| compound | space group | system | theory | remark | ¹⁷O CQ [MHz] | net spin within the atom's Voronoi cell [electrons] |
|---|---|---|---|---|---|---|
| HfZrO4 | Pc | C on O's site next to La on Zr's site, polar orthorhombic phase, Hf and Zr in alternate (001) planes, charge 0, spin 1/2, on the O site with 1 Hf and 2 Zr at a mean 2.11 Å, about C1 symmetry, nucleus: O with 2 Zr at 2.00 to 2.20 Å and 1 Hf at 2.10 Å, 2.85 Å from the atom with the most spin | r2SCAN on HSE06 geometries | - | 0.91 | 0.026 |
| monoclinic HfO2 | - | hydrogen–tantalum complex (H_i–Ta_Hf), charge +1, spin 1/2, about C1 symmetry, nucleus: O with 1 Ta at 2.15 Å and 3 Hf at 2.16 to 2.25 Å, 2.15 Å from the atom with the most spin | r2SCAN on HSE06 geometries | this charge is never the stable one | 0.98 | 0.029 |
| corundum (Al2O3) | - | hafnium–germanium complex (HfAl–GeAl), charge -1, spin 1/2, about C3 symmetry, nucleus: O with 2 Al at 1.78 to 1.79 Å and 1 Hf at 2.00 Å, 2.66 Å from the atom with the most spin, mean of 3 alike | r2SCAN on HSE06 geometries | - | -3.48 | 0.023 |